1. Ir(C2H4)2Cp adsorbed on Ir(211) precovered with 5.5 H per nm², slab cell with a surface area of 1.82 nm²: RPBE//rev-vdW-DF2 (remark: the same calculation in rev-vdW-DF2 missed its lab check on clean surfaces) formation energy (against Ir(C2H4)2Cp(g)) -0.24 eV, shift in adsorption energy vs. the clean surface (positive if weaker) 2.11 eV